First-principles data

Crystal & Symmetry & Functional & Lowest optical phonon at the zone centre (negative if imaginary) [cm⁻¹] \\
\hline
Fe2SeTe & P-6m2 & PBEsol & 122.5 \\
orthorhombic PtPdSi$_{2}$ & No. 31 & PET-MAD-S 1.6 (machine-learned potential) & 60.42 \\